Computed values

chalcopyrite AgAlTe2(110) on orthorhombic Zn2SnO4(010) [spinel (110)] / r²SCAN+rVV10 / ideal work of separation (W_sep) 1.64 J m⁻² / smallest cross-interface atomic separation 1.73 Å / interface dipole 0.410 eV
orthorhombic TiGe2(001) on trigonal SiO2(01-11) / r²SCAN+rVV10 / smallest cross-interface atomic separation 1.85 Å / interface dipole -0.563 eV
P63/mmc BaAgP(10-10) on F-43m ScNiSb(100), fit 3 / r²SCAN+rVV10 / ideal work of separation (W_sep) 1.54 J m⁻² / smallest cross-interface atomic separation 2.31 Å / interface dipole -0.341 eV
tetragonal BaSe3(001)/orthorhombic Y3TaO7(010) interface / r²SCAN+rVV10 with HSE06 band edges / Ev(BaSe3) - Ev(Y3TaO7) 0.568 eV / Ec(BaSe3) - Ec(Y3TaO7) -2.64 eV
cubic LaMg(100) on hexagonal Ru(10-10), coincidence cell 3 / r²SCAN+rVV10 / ideal work of separation (W_sep) 3.73 J m⁻² / smallest cross-interface atomic separation 2.56 Å / work function difference (LaMg minus Ru) -2.32 eV
Hf6Zn6N (No. 227) / DFT (r2SCAN) / ρ 11.64 g cm⁻³ / decomposition energy ΔEd (compound minus competing phases) -6 meV atom⁻¹ / E_coh 4.54 eV per atom / total DOS at the Fermi energy 0.80 per eV per atom
cubic MnO(100)/TiO2(110) [P42/mnm] interface / r²SCAN+rVV10 with HSE06 band edges / Ev(MnO) - Ev(TiO2) 1.43 eV / Ec(MnO) - Ec(TiO2) 1.06 eV
cubic InP(110) on cubic SrF2(110), coincidence cell 4 / r²SCAN+rVV10 / ideal work of separation (W_sep) 0.378 J m⁻² / smallest cross-interface atomic separation 2.12 Å / interface dipole 2.22 eV
R-3m HgIn(01-12) on P63/mmc Sm(0001) / r²SCAN+rVV10 / ideal work of separation (W_sep) 2.17 J m⁻² / smallest cross-interface atomic separation 3.11 Å / work function difference (HgIn minus Sm) 0.728 eV
fcc Cu(100) on chalcopyrite MgGeP2(001) / r²SCAN+rVV10 / smallest cross-interface atomic separation 2.25 Å
Fm-3m Cu(111) on Cc Cu2SnS3(010) / r²SCAN+rVV10 / smallest cross-interface atomic separation 2.31 Å / interface dipole 0.0126 eV
C2/m Pt3Si(110) on P63mc GaN(10-10) / r²SCAN+rVV10 (remark: this method failed a lab check: work of separation) / ideal work of separation (W_sep) 2.46 J m⁻²